Crystal, Symmetry, System, Method, Result, experimental value
PbSnSeTe, R3m, -3.6% biaxial strain in the (0001) plane, LDA, lowest optical phonon frequency at Γ (imaginary shown as negative) 57.88 cm⁻¹, -
cubic perovskite CaTiO₃, -, -, PBEsol, lowest optical phonon frequency at Γ (imaginary shown as negative) -136.1 cm⁻¹; mean electronic dielectric constant ε_∞ 6.315; isotropically averaged refractive index n(λ → ∞) 2.513; extraordinary minus ordinary refractive index 0.000, "CaTiO3 (perovskite, Pnma): electronic permittivity 6.3, refractive index 2.34 (at 589 nm), size of the birefringence 0.017 (at 589 nm)"